Computed values

r2SCAN+rVV10 predicts that a C atom (bonded to H and 2 C, and to Ru of the surface; one of 3 alike) of intact adsorbed Pt(MeCp)Me3 on clean RuAl(110) (θ = 1.00 nm⁻²) (remark: partly dissociated, with a bond stretched by over 18%; at best metastable, as a reacted form is lower) has a bond length C-H of 1.09 Å, a shortest bond length C-C of 1.44 Å, a longest bond length C-C of 1.48 Å, a bond length C-Ru (to the surface) of 2.22 Å and a height above the adsorbate-free surface's top heavy atom of 2.1 Å.

r2SCAN+rVV10 gives a C atom (bonded to H, 2 C and Co; one of 5 alike) of intact adsorbed CoCp(CO)2 on clean Ge(100)-p(2×2) with buckled dimers (θ = 0.78 nm⁻²) a bond length C-H of 1.08 Å, a shortest bond length C-C of 1.42 Å, a longest bond length C-C of 1.44 Å, a bond length C-Co of 2.06 Å and a height above the adsorbate-free surface's top heavy atom of 1.8 Å.

r2SCAN+rVV10 gives a C atom (bonded to 3 H and C) of intact adsorbed BuSH on hydroxylated m-ZrO₂(-111) slab with 4.5 bridge-bonded OH per nm² of surface (θ = 0.75 nm⁻²) (remark: at best metastable, as a reacted form is lower; a bond of the surface opens) a bond length C-H of 1.09 Å, a bond length C-C of 1.52 Å and a height above the adsorbate-free surface's top heavy atom of 2.3 Å.

r2SCAN+rVV10 predicts that a C atom (in C5H5Mg; bonded to H, 2 C and Mg; one of 5 alike) of reacted MgCp2 (turned into C10H10ClMg (with Cl from the slab, on Cl and Si)) on chlorine-passivated Si₀.₅Ge₀.₅(100)-2×1 surface (one Cl on each dimer atom) (θ = 0.82 nm⁻²) (remark: one random arrangement of the alloy; other products may be lower) has a bond length C-H of 1.08 Å, a bond length C-C of 1.42 Å, a bond length C-Mg of 2.34 Å and a height above the adsorbate-free surface's top heavy atom of 4.1 Å.